transition-state theory on HSE06-D3(BJ)//r2SCAN+rVV10 predicts that the reaction O-[C3H9Si]* + HfI4 → O-HfI3* + [C3H9Si]I at a full inhibitor layer of (dimethylamino)trimethylsilane (bound by SiMe3(NMe2) + H* → SiC3H9* + C2H7N; 2.5 per nm²) on a-HfO2 slab with 6.7 surface OH per nm² (1.19 nm² cell, gas at 10 Pa) (remark: not checked against measurements; one patch of a glass that a learned potential made; with estimated vibrations) has a log10 of the net turnover frequency in s⁻¹ at 150 °C, neglecting competing reactions of -15.1, a log10 of the net turnover frequency in s⁻¹ at 250 °C, neglecting competing reactions of -9.8 and a log10 of the net turnover frequency in s⁻¹ at 350 °C, neglecting competing reactions of -7.7.
transition-state theory on rev-vdW-DF2//r2SCAN+rVV10 predicts that the reaction O-H* + Ru(tmm)(CO)3 → O-Ru(CO)3(tmm·H)* (Ru(tmm)(CO)3 = tricarbonyl(trimethylenemethane)ruthenium) at a full inhibitor layer of 1,3-diisopropylimidazol-2-ylidene (bound by IiPr + H* → C9H17N2*; 0.7 per nm²) on amorphous SiO2 with 4.1 OH per nm² (1.45 nm² cell, gas at 10 Pa) (remark: not checked against measurements; one patch of a glass that a learned potential made; the product can fall back, so it assumes a further step that takes 1 s; the slab has a lower form; with estimated vibrations) has a log10 of the net turnover frequency in s⁻¹ at 150 °C, neglecting competing reactions of -7.8, a log10 of the net turnover frequency in s⁻¹ at 250 °C, neglecting competing reactions of -9.0 and a log10 of the net turnover frequency in s⁻¹ at 350 °C, neglecting competing reactions of -9.9.
transition-state theory on r2SCAN+rVV10 predicts that the reaction Ru(tmm)(CO)3 → C7H5O3Ru* + H* (by C-H scission; Ru(tmm)(CO)3 = tricarbonyl(trimethylenemethane)ruthenium) at a full inhibitor layer of butanal (bound by butanal → C4H7O* + ½ H2; 5.4 per nm²) on clean (111) facet of Pt (1.67 nm² cell, gas at 10 Pa) (remark: not checked against measurements; a higher saddle may lie on the way; an unconfirmed saddle; assumes that the H is carried off; the inhibitors move aside, over an unknown barrier; the reference layer relaxed to a lower form; with estimated vibrations) has a log10 of the net turnover frequency in s⁻¹ at 150 °C, neglecting competing reactions of -33.0, a log10 of the net turnover frequency in s⁻¹ at 250 °C, neglecting competing reactions of -27.1 and a log10 of the net turnover frequency in s⁻¹ at 350 °C, neglecting competing reactions of -23.0.
transition-state theory on r2SCAN+rVV10 gives the reaction [C8H17O3P]H* + Ru(EtCp)2 → [C8H17O3P]Ru(EtCp)* + EtCpH (Ru(EtCp)2 = bis(ethylcyclopentadienyl)ruthenium) at a full inhibitor layer of octylphosphonic acid (bound by OctPO3H2 → PC8H18O3* + ½ H2; 5.0 per nm²), less one molecule per cell, on clean TiN(100) (1.78 nm² cell, gas at 10 Pa) (remark: not checked against measurements; a lower path may exist; from a constrained structure, not a true saddle; its electronic state is in doubt; the final products' energy is unknown; with estimated vibrations) a log10 of the net turnover frequency in s⁻¹ at 150 °C, neglecting competing reactions of -84.2, a log10 of the net turnover frequency in s⁻¹ at 250 °C, neglecting competing reactions of -68.3 and a log10 of the net turnover frequency in s⁻¹ at 350 °C, neglecting competing reactions of -57.5.
transition-state theory on r2SCAN+rVV10 gives the reaction Ru(tmm)(CO)3 → Ru(tmm)(CO)2* + CO* (Ru(tmm)(CO)3 = tricarbonyl(trimethylenemethane)ruthenium) at a full inhibitor layer of CF3C2H4SH (bound by CF3C2H4SH → C3H4SF3* + ½ H2; 5.7 per nm²) on clean (0001) facet of Ru (1.57 nm² cell, gas at 10 Pa) (remark: not checked against measurements; from a constrained structure, not a true saddle; the final products' energy is unknown; the inhibitors move aside, over an unknown barrier; with estimated vibrations) a log10 of the net turnover frequency in s⁻¹ at 150 °C, neglecting competing reactions of -65.3, a log10 of the net turnover frequency in s⁻¹ at 250 °C, neglecting competing reactions of -53.1 and a log10 of the net turnover frequency in s⁻¹ at 350 °C, neglecting competing reactions of -44.7.
transition-state theory on optB88-vdW//r2SCAN+rVV10 gives the reaction Cl* + HfCp(NMe2)3 → NMe2* + Hf(C5H5)Cl(NMe2)2 (HfCp(NMe2)3 = (cyclopentadienyl)tris(dimethylamido)hafnium) on (0001)-oriented β-Si3N4 surface functionalized with chlorine at 6.0 atoms/nm² and NH at 6.0 groups/nm² (1.50 nm² cell, gas at 10 Pa) (remark: r2SCAN+rVV10 missed its lab check on sticking probabilities) a log10 of the net turnover frequency in s⁻¹ at 150 °C, neglecting competing reactions of -30.7, a log10 of the net turnover frequency in s⁻¹ at 250 °C, neglecting competing reactions of -26.0, a log10 of the net turnover frequency in s⁻¹ at 350 °C, neglecting competing reactions of -22.9 and a log10 of the net turnover frequency in s⁻¹ at 450 °C, neglecting competing reactions of -20.6.
transition-state theory on optB88-vdW//r2SCAN+rVV10 gives the reaction Al(iBu)3 → C12H26Al* + H* (by C-H scission; Al(iBu)3 = triisobutylaluminium) at a full inhibitor layer of butanethiol (bound by BuSH → C4H9S* + ½ H2; 6.1 per nm²), less one molecule per cell, on clean (110) facet of W (1.48 nm² cell, gas at 10 Pa) (remark: not checked against measurements; an unconfirmed saddle; assumes that the H is carried off; the reference layer relaxed to a lower form; with estimated vibrations) a log10 of the net turnover frequency in s⁻¹ at 150 °C, neglecting competing reactions of -5.3, a log10 of the net turnover frequency in s⁻¹ at 250 °C, neglecting competing reactions of -5.0 and a log10 of the net turnover frequency in s⁻¹ at 350 °C, neglecting competing reactions of -4.8.
transition-state theory on rev-vdW-DF2//r2SCAN+rVV10 gives the reaction MoCl5 → MoCl4* + Cl* at a full inhibitor layer of aniline (bound by aniline → C6H6N* + ½ H2; 3.9 per nm²), less one molecule per cell, on Mo(110) with a (2×1) overlayer of 0.5 ML O in threefold hollow sites (1.82 nm² cell, gas at 10 Pa) (remark: not checked against measurements; the adsorbed precursor is ionized, so this holds only at about one per cell; the product can fall back, so it assumes a further step that takes 1 s; with estimated vibrations) a log10 of the net turnover frequency in s⁻¹ at 250 °C, neglecting competing reactions of -0.1, a log10 of the net turnover frequency in s⁻¹ at 400 °C, neglecting competing reactions of -3.2 and a log10 of the net turnover frequency in s⁻¹ at 550 °C, neglecting competing reactions of -5.1.
transition-state theory on rev-vdW-DF2//r2SCAN+rVV10 gives the reaction O-H* + Hf(MeCp)2Me(OMe) → O-Hf(MeCp)2Me* + MeOH (Hf(MeCp)2Me(OMe) = methoxo(methyl)bis(methylcyclopentadienyl)hafnium) on Si(100)-(2×1) with one Si–OH and one Si–H per dimer and all Si–OH sites along the same edge of the row (1.18 nm² cell, gas at 10 Pa) (remark: this method missed its lab check on sticking probabilities) a log10 of the net turnover frequency in s⁻¹ at 150 °C, neglecting competing reactions of 0.9, a log10 of the net turnover frequency in s⁻¹ at 250 °C, neglecting competing reactions of -0.2, a log10 of the net turnover frequency in s⁻¹ at 350 °C, neglecting competing reactions of -0.9 and a log10 of the net turnover frequency in s⁻¹ at 450 °C, neglecting competing reactions of -1.4.
transition-state theory on r2SCAN+rVV10 predicts that the reaction [C6H5N]H* + HfCp(OMe)3 → [C6H5N]Hf(C5H5)(OMe)2* + MeOH (HfCp(OMe)3 = (cyclopentadienyl)trimethoxohafnium) at a full inhibitor layer of aniline (bound by aniline → C6H6N* + ½ H2; 5.4 per nm²), less one molecule per cell, on clean (111) facet of Cu (1.48 nm² cell, gas at 10 Pa) (remark: not checked against measurements; with estimated vibrations) has a log10 of the net turnover frequency in s⁻¹ at 150 °C, neglecting competing reactions of -29.5, a log10 of the net turnover frequency in s⁻¹ at 250 °C, neglecting competing reactions of -24.0 and a log10 of the net turnover frequency in s⁻¹ at 350 °C, neglecting competing reactions of -20.5.
transition-state theory on optB88-vdW//r2SCAN+rVV10 gives the reaction Hf(NMe2)4 → C8H23HfN4* + H* (by C-H scission; Hf(NMe2)4 = tetrakis(dimethylamido)hafnium) at a full inhibitor layer of aniline (bound by aniline → C6H6N* + H*; 3.6 per nm²), less one molecule per cell, on bare CoSi2(111), ending in a Si-Co-Si trilayer (1.10 nm² cell, gas at 10 Pa) (remark: not checked against measurements; an unconfirmed saddle; assumes that the H is carried off; with estimated vibrations) a log10 of the net turnover frequency in s⁻¹ at 150 °C, neglecting competing reactions of -7.8, a log10 of the net turnover frequency in s⁻¹ at 250 °C, neglecting competing reactions of -8.0 and a log10 of the net turnover frequency in s⁻¹ at 350 °C, neglecting competing reactions of -8.1.
transition-state theory on ωB97M-V//r2SCAN+rVV10 gives the reaction O-[C3H9Si]* + InCp → O-In* + [C3H9Si]C5H5 (InCp = (cyclopentadienyl)indium) at a full inhibitor layer of (dimethylamino)trimethylsilane (bound by SiMe3(NMe2) + H* → SiC3H9* + C2H7N; 2.7 per nm²), less one molecule per cell, on a-Al2O3 slab with 7.2 surface OH per nm² (1.11 nm² cell, gas at 10 Pa) (remark: not checked against measurements; one patch of a glass that a learned potential made; the slab has a lower form; with estimated vibrations) a log10 of the net turnover frequency in s⁻¹ at 150 °C, neglecting competing reactions of -18.4, a log10 of the net turnover frequency in s⁻¹ at 250 °C, neglecting competing reactions of -14.8 and a log10 of the net turnover frequency in s⁻¹ at 350 °C, neglecting competing reactions of -12.4.
transition-state theory on rev-vdW-DF2//r2SCAN+rVV10 gives the reaction Ru(tmm)(CO)3 → C7H5O3Ru* + H* (by C-H scission, and then H2O leaves to the gas; Ru(tmm)(CO)3 = tricarbonyl(trimethylenemethane)ruthenium) at a full inhibitor layer of (dimethylamino)trimethylsilane (bound by SiMe3(NMe2) + H* → SiC3H9* + C2H7N; 2.8 per nm²), less one molecule per cell, on wurtzite CoO(0001) with 5.7 bridging OH per nm² (a model of native cobalt oxide) (1.40 nm² cell, gas at 10 Pa) (remark: not checked against measurements; this method nearly closes the oxide's gap; with estimated vibrations) a log10 of the net turnover frequency in s⁻¹ at 150 °C, neglecting competing reactions of -7.4, a log10 of the net turnover frequency in s⁻¹ at 250 °C, neglecting competing reactions of -6.2 and a log10 of the net turnover frequency in s⁻¹ at 350 °C, neglecting competing reactions of -5.4.
transition-state theory on rev-vdW-DF2//r2SCAN+rVV10 gives the reaction O-H* + HfCl4 → O-HfCl3* + HCl at a full inhibitor layer of acetylacetone (enol) (bound by Hacac + OH* → C5H7O2* + H2O; 2.8 per nm²), less one molecule per cell, on Cu2O(100) slab with 5.6 bridge-bonded OH per nm² (native Cu oxide model) (1.43 nm² cell, gas at 10 Pa) (remark: not checked against measurements; the inhibitors move aside, over an unknown barrier; with estimated vibrations) a log10 of the net turnover frequency in s⁻¹ at 150 °C, neglecting competing reactions of 0.3, a log10 of the net turnover frequency in s⁻¹ at 250 °C, neglecting competing reactions of 2.7 and a log10 of the net turnover frequency in s⁻¹ at 350 °C, neglecting competing reactions of 3.7.
transition-state theory on r2SCAN+rVV10 predicts that the reaction O-[C5H13O2Si]* + HfCl4 → O-HfCl3* + [C5H13O2Si]Cl at a full inhibitor layer of trimethoxy(propyl)silane (bound by Si(nPr)(OMe)3 + H* → SiC5H13O2* + CH4O; 2.0 per nm²) on amorphous WO3 slab with a surface OH density of 4.1 per nm², modeling the native oxide on tungsten (1.46 nm² cell, gas at 10 Pa) (remark: not checked against measurements; from a constrained structure, not a true saddle; one patch of a glass that a learned potential made; the separated products may be too high; with estimated vibrations) has a log10 of the net turnover frequency in s⁻¹ at 150 °C, neglecting competing reactions of -18.9, a log10 of the net turnover frequency in s⁻¹ at 250 °C, neglecting competing reactions of -15.4 and a log10 of the net turnover frequency in s⁻¹ at 350 °C, neglecting competing reactions of -13.0.
transition-state theory on rev-vdW-DF2//r2SCAN+rVV10 gives the reaction Ru(tmm)(CO)3 → Ru(tmm)(CO)2* + CO* (Ru(tmm)(CO)3 = tricarbonyl(trimethylenemethane)ruthenium) at a full inhibitor layer of butylphosphonic acid (bound by BuPO3H2 → PC4H10O3* + ½ H2; 5.4 per nm²), less one molecule per cell, on clean (0001) facet of Co (1.47 nm² cell, gas at 10 Pa) (remark: not checked against measurements; from a constrained structure, not a true saddle; the final products' energy is unknown; the inhibitors move aside, over an unknown barrier; the top may be a constrained point on the way into the layer; with estimated vibrations) a log10 of the net turnover frequency in s⁻¹ at 150 °C, neglecting competing reactions of -49.3, a log10 of the net turnover frequency in s⁻¹ at 250 °C, neglecting competing reactions of -40.1 and a log10 of the net turnover frequency in s⁻¹ at 350 °C, neglecting competing reactions of -33.8.
transition-state theory on r2SCAN+rVV10 gives the reaction Ru(acac)2(CO)2 → RuC12H14O6* (in which its C bonds to the surface's O; Ru(acac)2(CO)2 = bis(acetylacetonato)dicarbonylruthenium) on hydroxylated monoclinic ZrO2(-111), with 4.5 bridging OH per nm² (1.33 nm² cell, gas at 10 Pa) (remark: this method missed its lab check on sticking probabilities; crowded by its periodic images; includes a rearrangement of the surface; the adsorbed molecule has a nearly broken bond; the saddle may be that of another motion; with estimated vibrations) a log10 of the net turnover frequency in s⁻¹ at 150 °C, neglecting competing reactions of -18.3, a log10 of the net turnover frequency in s⁻¹ at 250 °C, neglecting competing reactions of -12.2, a log10 of the net turnover frequency in s⁻¹ at 350 °C, neglecting competing reactions of -9.0 and a log10 of the net turnover frequency in s⁻¹ at 450 °C, neglecting competing reactions of -8.2.
transition-state theory on r2SCAN+rVV10 gives the reaction [C2H5O]* + MoO2Cl2 → Cl* + [C2H5O]MoO2Cl at a full inhibitor layer of ethanol (bound by EtOH + OH* → C2H5O* + H2O; 3.4 per nm²) on a-MoO3 surface (4.1 OH nm⁻²) representing the native oxide of molybdenum (1.46 nm² cell, gas at 10 Pa) (remark: not checked against measurements; a structure isn't fully relaxed; from a constrained structure, not a true saddle; one patch of a glass that a learned potential made; with estimated vibrations) a log10 of the net turnover frequency in s⁻¹ at 250 °C, neglecting competing reactions of 2.6, a log10 of the net turnover frequency in s⁻¹ at 400 °C, neglecting competing reactions of 1.8 and a log10 of the net turnover frequency in s⁻¹ at 550 °C, neglecting competing reactions of 1.3.